First-principles data

smithsonite (ZnCO3), under biaxial strain of +2.25% in the (0001) plane by HSE06@PBE -> calculated band gap 5.79 eV
TaB2 in #191, at the lattice parameters of VB2 by PBE -> calculated band gap 0.00 eV [expt.: unstrained TaB2 (P6/mmm): band gap 0 eV (metallic, no gap)]
InGaPAs in Pm, +2.4% biaxial strain in the (100) plane, other dimensions held by optB88-vdW -> calculated band gap 0.00 eV
Mn3SSe2 in #12, +4.5% (010) biaxial strain, out-of-plane dimension fixed by PBE -> calculated band gap 0.56 eV
BaO2 in #62 by HSE06@PBE -> calculated band gap 5.23 eV
matlockite-type SrFBr in P4/nmm, -2% uniaxial strain along [110] by r2SCAN -> calculated band gap 5.87 eV
SiGe in #25 by HSEsol -> calculated band gap 0.98 eV [expt.: Si0.5Ge0.5 (alloy, amorphous): optical gap 1.43 eV (film, hydrogenated a-Si,Ge:H, about 50 at.% Ge, magnetron sputtered, Tauc plot)]
zinc-blende TaC, at 3 GPa by r2SCAN -> calculated band gap 0.00 eV
In3Ga2AlSb6 in C222 by PBEsol -> calculated band gap 0.00 eV
Ge4S6TeSe in #6, at the lattice parameters of Sn4S6TeSe by PBE+D3(BJ) -> calculated band gap 0.00 eV
V2Nb2CN3 in #44, uniaxial [001] strain of +3% by LDA+SOC -> calculated band gap 0.00 eV
K2PtC2 in P-3m1, +2% uniaxial strain along [11-20] by HSE06@PBE -> calculated band gap 1.68 eV
Be3CdS2Te2 in R3m, on the lattice of Be3ZnS2Te2 by PBE -> calculated band gap 1.55 eV
ZrHfO4 in #65, uniaxial [001] strain of -1.6% by HSE06@PBE -> calculated band gap 5.59 eV
Rb3CsH4 in #221, +1.5% strain along the [110] axis, no transverse cell relaxation by HSE06@PBE -> calculated band gap 3.37 eV
Hf2SSe3, 2D sheet by PBEsol -> calculated band gap 0.45 eV
AlLuN2 in #123 by PBE -> calculated band gap 0.41 eV
Ni2PtRuSi4 in #6 by WC -> calculated band gap 0.00 eV
AgCuAu2 in P4/mmm by PBE -> calculated band gap 0.00 eV
CoPtSi2 in #11 by PBE -> calculated band gap 0.00 eV
AuMn in #221, uniaxial [001] strain of +0.5% by vdW-DF -> calculated band gap 0.00 eV [expt.: unstrained AuMn (phase not stated): band gap 0 eV (metallic, no gap)]
GaS in #187, under biaxial strain of +1.5% in the (0001) plane by LDA -> calculated band gap 1.15 eV [expt.: unstrained GaS (phase not stated): band gap 2.5 eV (indirect, bulk)]
SnTiBa2O6 in #225 by r²SCANh -> calculated band gap 4.50 eV
K3MoF6 in Fm-3m, at 15 GPa by vdW-DF-cx -> calculated band gap 1.67 eV